## Hf(OMe)4 adsorbed on bare Cu2O(111), coverage 0.81 per nm², intact
r2SCAN+rVV10 results
shortest bond from adsorbate Hf to surface O: 2.10 Å
shortest bond from adsorbate O to surface Cu: 1.87 Å
largest change in Hf-O bond length on adsorption: 0.211 Å
largest change in C-O bond length on adsorption: 0.043 Å

## HfCl4 on O-terminated TiN(111), with 1 ML O in the next-layer N sites and 1/3 of the O atoms capped by H, 1.08 intact molecules per nm²
rev-vdW-DF2 results
remark: an idealized termination
shortest bond from adsorbate Hf to surface O: 2.03 Å

## Hf(OiPr)4 adsorbed on amorphous SiO2 with 4.1 Si-CH3 per nm², 0.34 intact molecules per nm²
r2SCAN+rVV10 results
remark: one small patch, and a learned potential made the glass; at best metastable, as a reacted form is lower in r2SCAN+rVV10
shortest bond from adsorbate Hf to surface O: 2.96 Å
largest change in Hf-O bond length on adsorption: 0.036 Å
largest change in C-O bond length on adsorption: 0.016 Å